DFT results

α-cristobalite SiO2(101) surface with 4.9 single silanol groups per nm², band of the O-H stretch of hydrogen-bonded OH bonded to Si (one mode per cell) at the reacting site after the step B-O-H* + HfCl4 → B-O-HfCl3* + HCl (earlier: BCl3 binds at O-H and loses Cl as HCl, then H2O replaces the grafted group's Cl with OH, releasing HCl (twice)), 1.6 nm² cell
functional: rev-vdW-DF2
remark: such values missed their lab check in r2SCAN+rVV10; the product may have lower forms
harmonic vibrational frequency: 3212 1/cm

Si–H bond breaking in the silicon cluster model Si(SiH3)2(OH)–H by the F⁻ anion and NH4⁺ cation in aqueous solution, 3 further explicit waters, etchant at 1 mol/L, its parts already together, associative path
functional: LC-ωPBE-D3(BJ)/SMD//B3LYP-D4
remark: this method missed its lab check
effective activation Gibbs energy at 25 °C (maximum rise above the lowest preceding minimum, reactants included): 78.4 kJ mol⁻¹
log₁₀(k_TST/s⁻¹) per bond (25 °C, [preassociated etchant] = 1 M): -0.9